At the r2SCAN+rVV10 level, the reaction O-H* + ZrCl4 → O-ZrCl3* + HCl at a full inhibitor layer of (dimethylamino)trimethylsilane (bound by SiMe3(NMe2) + H* → SiC3H9* + C2H7N; 2.8 per nm²) on amorphous SiO2 surface bearing 4.1 OH groups per nm² (A = 1.45 nm² per cell) (remark: one patch of a glass that a learned potential made; the slab has a lower form) shows a Bader charge of the reacting O atom at the transition state of -1.47 e, a Bader charge of the reacting H atom at the transition state of 0.46 e, a Bader charge of the reacting Zr atom at the transition state of 2.50 e and a Bader charge of the reacting Cl atom at the transition state of -0.49 e.